{"formula": "SiO2 (amorphous, surface OH: 4.1 nm⁻²)", "case": "band of the bend of CH bonded to two C and Ru (mixed with the C-C stretch of CH bonded to two C and Ru; the highest in wavenumber of 3 such; 2 modes per cell) at the reacting site before the step O-H* + O-Ru(EtCp)* → (O)2Ru* + EtCpH (earlier: Ru(EtCp)(dmpd) binds at O-H and loses dmpd as Hdmpd; dmpd = 2,4-dimethylpentadienyl), 1.5 nm² per periodic cell", "xc": "r2SCAN+rVV10", "remark": "not checked against measurements; one small patch, and a learned potential made the glass", "IR intensity per cell with the field normal to the surface [km/mol]": 0.8}